Calculated properties

Formula  Symmetry  Functional  Incompressibility [GPa]
monoclinic La3Ag2Ga4  C2/m  r²SCAN  65
tetragonal TiPd4Au3  I4/mmm  r²SCAN  172
monoclinic CoRh2Ge4  C2/m  r²SCAN  126
orthorhombic La2HfO5  Cmcm  r²SCAN  129
tetragonal SrCuSi4O10  P4/ncc  r²SCAN  102
tetragonal Ca5Zn2Ga  I4/mcm  r²SCAN  32
tetragonal CuAlSiSe4  I-4  r²SCAN  46
tetragonal DyAu2Si2  I4/mmm  r²SCAN  129
hexagonal ordered Sr0.5Ca0.5Ni2Sn  P-6m2  r²SCAN  69
orthorhombic HTeO3  Pna2_1  r2SCAN+rVV10  49
orthorhombic HfMoGa  Imma  r²SCAN  170
Y3GaTe6  Cmc21  r2SCAN+rVV10  45